Computed values

At the r2SCAN level, PtCu3 [Pm-3m, No. 221] shows a net moment of 0.00 μB/atom. According to r2SCAN+U, NaNiF4 [P312, No. 149] has a net moment of 0.28 μB/atom. According to r2SCAN, VCo [Pm-3m, No. 221] has a net moment of 0.98 μB/atom. At the PBE level, La2Lu2Hf3O12 [P-1, No. 2] shows a net moment of 0.00 μB/atom. At the PBE level, Rb3ReO2N2 [Pmn2_1, No. 31] shows a net moment of 0.00 μB/atom. According to r2SCAN, CrRu [Cmcm, No. 63] has a net moment of 0.00 μB/atom. At the r2SCAN level, CoRuO4 [Cmmm, No. 65] shows a net moment of 0.00 μB/atom. According to r2SCAN, Li2B2O3F2 [R32, No. 155] has a net moment of 0.00 μB/atom. At the r2SCAN+D4 level, SbAsBr5F3 [P1, No. 1] shows a net moment of 0.00 μB/atom. At the r2SCAN level, Rb2Pt3O8 [C2/m] (remark: the magnetic order is undecided) shows a net moment of 0.00 μB/atom. At the r2SCAN+rVV10 level, TlSnF3 [Cc, No. 9] shows a net moment of 0.00 μB/atom. According to r2SCAN+rVV10, CsBaSb [F-43m, No. 216] has a net moment of 0.00 μB/atom. According to r2SCAN, Cu3Si [Fm-3m] has a net moment of 0.00 μB/atom. At the PBE level, Dy3Re2B10 [P2/m, No. 10] (remark: 4f moments left out) shows a net moment of 0.00 μB/atom. At the PBE level, CsInS2 [I-4, No. 82] shows a net moment of 0.00 μB/atom. At the HSE06 level, NaScS2 [R-3m, No. 166] shows a net moment of 0.00 μB/atom. According to HSE06, TiSi2O6 [C2, No. 5] has a net moment of 0.00 μB/atom. At the r2SCAN level, BaZn2(BO3)2 [P2_12_12_1, No. 19] shows a net moment of 0.00 μB/atom. According to HSE06, SrHo2O4 [Pnma] (remark: 4f moments left out) has a net moment of 0.00 μB/atom. At the r2SCANh level, CaHfO3 [R3c, No. 161] shows a net moment of 0.00 μB/atom. At the PBE level, half-Heusler NbCoSb shows a net moment of 0.00 μB/atom. At the r2SCAN level, Tl2CdF4 [Pbam] shows a net moment of 0.00 μB/atom. According to r2SCAN+U, NaGaV2Cl6 [P312, No. 149] has a net moment of 0.00 μB/atom. At the r2SCAN+rVV10 level, CsNiSb3 [P6_3/mmc, No. 194] shows a net moment of 0.00 μB/atom.